Simulation summary

r²SCAN run on pentaniobium trisilicide (Nb₅Si₃) (space group I4/mcm, No. 140), T/K = 600 finished: 100 × F_cubic/F_harmonic at classical thermal displacements = 15, percentage contribution of four-phonon processes to the scattering of heat-carrying phonons = 4, coherence contribution to lattice thermal conductivity in percent = 2
r²SCAN run on LaCuOTe (space group P4/nmm) finished: average LO phonon energy = 35 meV
r2SCAN + SOC run on Sr₃TeS₂ (space group P3̄m1, No. 164) finished: intrinsic Seebeck coefficient at 900 K = -495 uV/K
r2SCAN + SOC run on Y₃In₃TiS₈ (space group R3̄m, No. 166), mobile holes (h⁺) (remark: The undoped crystal's own electrons and holes change the coefficient by 10 μV/K or more up to 10¹⁹ per cm³ at 300 K, up to 10¹⁹ at 600 K and up to 10²⁰ at 900 K, and the second set's often at heavier doping and lower temperature too. Those values hang on the gap, and on giving electrons and holes the same relaxation time. r2SCAN usually makes a gap too narrow. HSE06 gives these bands a gap of 0.30 eV) finished: (PF/τ)_max (300 K) = 2.5 ×10¹⁰ W/(m K² s), (PF/τ)_max (600 K) = 6.9 ×10¹⁰ W/(m K² s), (PF/τ)_max (900 K) = 16 ×10¹⁰ W/(m K² s)
r²SCAN run on BaZnGe (space group P6₃/mmc, No. 194) finished: maximum phonon wavenumber = 196 cm^-1, first moment of the normalized phonon density of states = 112 cm^-1, Debye temp. (from avg. phonon frequency) = 215 K, largest gap in the phonon spectrum = 7 cm^-1, zero-point energy correction = 20.9 meV atom⁻¹, gravimetric heat capacity at constant volume (298 K) = 0.264 J g⁻¹ K⁻¹
r²SCAN run on Nd₅Ge₃C (space group P6₃/mcm, No. 193) finished: Δa/a (%) per 1% ΔV/V = 0.28, percentage change in lattice constant c for a volume change of 1% = 0.44
HSE06 + SOC run on PtSe₄ (space group P2₁/c, No. 14) finished: Seebeck coeff. (intrinsic, 3rd most conductive direction, 300 K) = -14 uV/K, Seebeck coeff. (intrinsic, 3rd most conductive direction, 600 K) = -43 uV/K, Seebeck coeff. (intrinsic, 3rd most conductive direction, 900 K) = -67 uV/K
r2SCAN+rVV10 run on rock-salt CaSe (space group Fm-3m), at 300 K finished: frequency at 50% cumulative lattice thermal conductivity for 100 nm grains = 103 cm^-1, frequency at 90% cumulative lattice thermal conductivity for 100 nm grains = 147 cm^-1
r²SCAN run on Cu₆TaVS₈ (space group P4̄m2, No. 115) finished: calculated energy band gap = 1.30 eV
r²SCAN run on ZnAlAsSe (space group R3m, No. 160) finished: highest LO frequency of the IR-active modes = 393 cm^-1
r2SCAN+rVV10 run on CsAu3Se2 (space group P-3m1) finished: maximum phonon wavenumber = 247 cm^-1, highest LO phonon frequency at Γ = 245 cm^-1, first moment of the normalized phonon density of states = 98 cm^-1, Debye temp. (from avg. phonon frequency) = 188 K, largest gap in the phonon spectrum = 96 cm^-1, zero-point energy correction = 18.2 meV atom⁻¹
r²SCAN run on Sr(BF4)(PF6) (space group P-62m) (remark: has imaginary modes) finished: minimum phonon frequency (negative if imaginary) = -45 cm^-1, maximum phonon wavenumber = 1151 cm^-1, highest LO phonon frequency at Γ = 1135 cm^-1